[r2SCAN+rVV10] CuSbAs2 [I-42d]: magnetic moment = 0.00 μB/atom
[r2SCAN+rVV10] LaTiSbS6 [Pmc21]: magnetic moment = 0.00 μB/atom
[r2SCAN+U] manganic fluoride [P212121]: magnetic moment = 1.00 μB/atom
[r2SCAN] Ba2PF [Pbca]: magnetic moment = 0.00 μB/atom